When the reaction RhCp(CO)2* → Rh(CO)2* + (Cp)* on Rh(111) precovered with 5.7 CO per nm² (1.57 nm² of surface per periodic cell) is calculated with harmonic transition-state theory on rev-vdW-DF2 (remark: this method missed its lab check on clean surfaces' barriers; DFT didn't follow the whole path; may be too fast, as any rise to the separated fragments isn't counted), the log10 of the forward rate constant in s⁻¹ (200 °C) is 6.0, the log10 of the forward rate constant in s⁻¹ (300 °C) is 7.2, the log10 of the forward rate constant in s⁻¹ (400 °C) is 8.1 and the log10 of the reaction probability per collision from the gas (300 °C, if the layer doesn't block it) is 0.0. When a defect pair of an O vacancy and a Sc-for-Hf substitution in ordered Hf$_{0.5}$Zr$_{0.5}$O$_2$ (Pc) (O position, neighbour shell 2 Hf + 2 Zr averaging 2.19 Å, spin moment 1 μB at q = -2, 0 μB at q = -3, metastable at q = -3) is calculated with DD-r2SCAN (remark: the pair isn't bound at some charges; such barriers missed their lab check, and real ones can be far lower), the classical capture barrier from the configuration-coordinate curves (electron capture at charge -2) is 0.04 eV and the Marcus capture barrier (electron capture at charge -2) is 0.05 eV. We ran PBEsol on r2SCAN geometries on an Ga atom dissolved interstitially in amorphous Ru$_{50}$Zr$_{50}$ (seeded in the largest open-volume sites and relaxed, site-averaged) (remark: not checked against measurements; a learned potential made the glass) and found that its solution energy (against bulk Ga) is -0.68 eV and its solution energy at the easiest hop's saddle (against bulk Ga) is 0.46 eV. We ran DFT-HSE06 on interstitial Fe in HfO2 (Pca21) (with the pure elements as reservoirs) (remark: a lower state may be missing; a hybrid suits this metal reservoir poorly; not checked against measurements) and found that its formation energy with Fermi level in mid gap is 3.12 eV, its most stable charge with Fermi level in mid gap is 2 e, its formation energy with Fermi level at valence band top (charge +4) is -5.99 eV, its formation energy with Fermi level at valence band top (charge +3) is -5.00 eV, its formation energy with Fermi level at valence band top (charge +2) is -2.97 eV and its formation energy with Fermi level at valence band top (charge +1) is 0.24 eV. We ran PBEsol on HSE06 geometries on O on N's site next to S on N's site in wurtzite AlN (P63mc) (charge +1, spin 1/2, about C1 symmetry, nucleus: Al with 2 N at 1.86 to 1.87 Å, 1 O at 1.97 Å and 1 S at 2.28 Å, with the most spin) (remark: this charge is never the stable one; the isotropic part lacks core polarization) and found that its isotropic ²⁷Al hyperfine coupling a is 390 MHz and its axial ²⁷Al hyperfine coupling b (A∥ = a + 2b) is 26.1 MHz. We ran rev-vdW-DF2 on the reaction Ru(Me-amd)2(CO)2* → Ru(CH3NC(CH3)NCH2)(Me-amd)(CO)2* + H* on Ru(10-15) precovered with 5.9 Si per nm² (1.69 nm² cell, Me-amd: N,N'-dimethylacetamidinate) (remark: this method missed its lab check on clean surfaces' barriers) and found that its energy of the transition state relative to the gas-phase reactant is -1.77 eV. We ran DFT-r2SCAN on an O atom (bonded to 2 Ga and 1 Zn; 3.76 Å from the defect) at an O vacancy with one H 3.9 Å away (charge -1; as H on metal; the missing O was bonded to 2 Ga and 1 Zn; the metals nearest to the vacant site are Ga at 1.3 Å, Ga at 2.1 Å, In at 2.1 Å, Ga at 3.3 Å and Ga at 3.4 Å) in a-InGaZnO (In:Ga:Zn = 1:2:1) (remark: such values missed their lab check; a learned potential made the glass; metals trap two of the electrons, and in HSE06 such forms are almost never as stable as charge +1) and found that its quadrupole coupling C_Q of ¹⁷O is 4.93 MHz and its field-gradient asymmetry η is 0.65. When a single Al atom adsorbed on W(110) precovered with a (2×1) half monolayer of O in threefold hollows (not restricted to non-reactive adsorption) is calculated with DFT-PBEsol (remark: the same calculation in r2SCAN+rVV10 missed its lab check; it reacts with the surface, and a lower structure may well be missing), the binding energy against the free atom (positive if bound) is 3.41 eV. When a defect pair of a Ge-for-La substitution and a F-for-O substitution in hexagonal La$_2$O$_3$ (charge -1, spin 1/2, on the O site with 4 La at a mean 2.39 Å, about C1 symmetry, nucleus: O with 1 Ge at 1.99 Å and 5 La at 2.63 to 2.96 Å, 1.99 Å from the atom with the most spin) is calculated with r2SCAN on HSE06 geometries (remark: this charge is never the stable one), the quadrupole coupling eQVzz/h of ¹⁷O is -3.34 MHz and the net spin on the atom (in its Voronoi cell) is 0.058 electrons. We ran optB86b-vdW on a bilayer of PtSSe (Se-Pt-S from the bottom) on PtSSe (S-Pt-Se from the bottom) midway between AbC AbC and AbC BcA stacking (stacking sequence read from the bottom up, capital letters denote anions) (remark: not checked against measurements; sensitive to the choice of valence shells) and found that its energy relative to AbC AbC stacking is 28.86 meV per unit cell and its interlayer spacing between the facing atomic planes is 3.155 Å. When SiH$_3$CH$_3$* → SiH$_2$CH$_3$* + H* on Si-terminated IrSi(011) (b < a < c) with 5.1 F nm⁻² preadsorbed (1.57 nm² of surface per periodic cell) is calculated with harmonic transition-state theory on rev-vdW-DF2 (remark: this method missed its lab check on clean surfaces' barriers), the log10 of the backward rate constant in s⁻¹ (300 °C, per site at unit coverages) is -1.5. We ran ωB97M-V/SMD//B3LYP-D4 on the second intermediate in the aqueous cleavage of the Ti-O bond of Ti(OH)3-OTi(OH)3 (a cluster model of TiO2) by two HF (3 further explicit waters, etchant at 1 mol/L, its parts already together, a path on which the metal first binds the new group; at this point: with the bond whole and a new group other than water on the metal) and found that its Ti-O Wiberg bond order (bond to the leaving group) is 1.27. When cleavage along a (100) plane doped with Si at Mo sites in cubic Mo (Im-3m) (Γ_Si = 2.52 nm⁻² (1 per 4 primitive 2D cells), cell charge q = 0, cleaved between atomic planes spaced by 1.58 Å) is calculated with DFT-r2SCAN (remark: r2SCAN probably overstates the clean faces' magnetism), the rigid separation energy (at a rigid opening of 0.25 Å) is 0.454 J/m², the rigid separation energy (at a rigid opening of 0.45 Å) is 1.168 J/m², the rigid separation energy (at a rigid opening of 0.6 Å) is 1.774 J/m², the rigid separation energy (at a rigid opening of 0.65 Å) is 1.978 J/m², the rigid separation energy (at a rigid opening of 0.9 Å) is 2.963 J/m² and the rigid separation energy (at a rigid opening of 1.4 Å) is 4.542 J/m². We ran ωB97M-V/SMD//B3LYP-D4 on the first transition state in the aqueous cleavage of the Mo-O bond of MoO2(OH)-OMoO2OH (a cluster model of MoO3) by NH2OH (by its O) (3 further explicit waters, etchant at 1 mol/L, a path on which the metal first binds the new group; at this point: Mo-O forms and H transfer) and found that its Mo-O Wiberg bond order (forming bond) is 0.21. When an O atom (bonded to 2 Ga and 1 Zn; 2.83 Å from the defect) at an O vacancy holding one H (charge +1; as H on metal; the missing O was bonded to 2 Ga and 1 Zn; nearest metals Ga at 1.8 Å, Zn at 2.0 Å, Ga at 2.8 Å, Ga at 3.5 Å and Ga at 3.6 Å) in amorphous gallium-zinc oxide (1:1 Ga:Zn) is calculated with DFT-r2SCAN (remark: not checked against measurements; a learned potential made the glass; without the cell's charged background, about 0.2 eV higher per unit of positive charge; with the core hole its sign may differ), the initial-state O 1s binding-energy shift (relative to its element's mean in the defect-free film) is -0.06 eV and the initial-state O 1s binding-energy shift (relative to the same atom without the defect) is 0.08 eV. When KTaO$_3$ crystallized in a perovskite lattice ((110) film at 0% biaxial strain, space group Pm-3m, pseudocubic axes a ≤ b) is calculated with DFT-PBEsol (remark: not checked against measurements), the lattice constant a is 3.987 Å, the lattice constant b is 3.987 Å, the lattice constant c is 3.987 Å, the volume per formula unit is 63.36 Å³ and the mean bond angle at the anions that join octahedra is 180.0 degrees. We ran DFT-PBEsol on substitutional Sb at a Si site of the coincidence interface joining Si-terminated NiSi$_2$(111) to O-terminated alpha-quartz SiO$_2$(0001) (one solute atom per 0.88 nm², with SiO$_2$ strained 2.4% and 2.4% to fit a 7:4 surface-cell match at 19.1° rotation) (remark: not checked against measurements; an idealized interface, with no sites tried inside the SiO2; the partner has distorted) and found that its segregation energy from a substitutional site in bulk NiSi2 (negative if bound) (most stable site) is -2.23 eV. We ran DFT-HSE06 on substitutional Si on the S site in freestanding GaS monolayer (remark: such sites, shapes and spins missed their lab check) and found that its net spin moment (charge +2) is 0.0 μB, its distance from the Si atom to its nearest neighbour, Ga (charge +2) is 2.31 Å, its Bader charge of the Si atom (charge +2) is -0.25 e, its net spin moment (charge +1) is 1 μB, its distance from the Si atom to its nearest neighbour, S (charge +1) is 2.26 Å and its Bader charge of the Si atom (charge +1) is 0.26 e. When SiH$_2$I$_2$* dissociation to SiHI$_2$* and H* on the Co/Si-terminated CoSi(100) surface at a preadsorbed I coverage of 5.1 nm⁻² (1.17 nm² of surface per periodic cell) is calculated with r2SCAN+rVV10//rev-vdW-DF2 (remark: not checked against measurements; it may split as it lands; the layer rearranges into a higher form than its reference, and a lower one may exist; the search may have missed a lower arrangement of the layer; the slab's lower magnetic state isn't used), the reaction energy (each species adsorbed separately) is 0.14 eV. We ran DFT-HSE06 on substitutional Be in diamond (C) (charge 0, spin 1, about Cs symmetry, nucleus: Be with 4 C at 1.61 to 1.74 Å, part of the defect, 1.74 Å from the atom with the most spin) and found that its principal ⁹Be hyperfine value (smallest in size) is 1.39 MHz, its principal ⁹Be hyperfine value (middle in size) is 1.48 MHz and its principal ⁹Be hyperfine value (largest in size) is 7.22 MHz. When a defect pair of an O vacancy and a Sc-for-Mg substitution in cubic MgO (magnesium oxide) (Fm-3m) (charge 0, spin 1/2, about C2v symmetry, nucleus: Mg with 5 O at 2.07 to 2.13 Å, 2.94 Å from the atom with the most spin, mean of 2 alike) is calculated with PBEsol on HSE06 geometries (remark: the isotropic part lacks core polarization), the isotropic ²⁵Mg hyperfine coupling a is 2.17 MHz and the axial ²⁵Mg hyperfine coupling b (A∥ = a + 2b) is 0.22 MHz. We ran DFT-HSE06 on S on O's site next to a vacancy of Si in alpha-quartz SiO2 (P3221) (in its lowest form at each charge) (remark: depends on the cell's size; not checked against measurements) and found that its lowest principal value of the elastic dipole (positive if it expands the crystal) (charge -2, Fermi level at the valence band top) is -13.0 eV, its middle principal value of the elastic dipole (positive if it expands the crystal) (charge -2, Fermi level at the valence band top) is 1.4 eV and its highest principal value of the elastic dipole (positive if it expands the crystal) (charge -2, Fermi level at the valence band top) is 7.0 eV. When the decomposition AlHI* → AlI* + H* over Al-terminated γ-TiAl(110) is calculated with r2SCAN+rVV10//rev-vdW-DF2 (remark: the same calculation in rev-vdW-DF2 missed its lab check; no saddle, as the path falls straight to the products; the slab's lower magnetic state isn't used), the energy of the proposed path's top above the adsorbed reactant is 0.16 eV. We ran PBEsol on r2SCAN geometries on an extra Co atom in amorphous As2Se3 (charge 0, mean over cells) (remark: not checked against measurements; a learned potential made the glass; the guest binds to a flaw of the glass in some cells; a lower path may be missing) and found that its barrier to migrate 10 Å from its lowest site is 1.55 eV.